Calculated properties

According to HISS, NiCuSn4 [P4/mmm] has a calculated band-gap energy of 0.00 eV.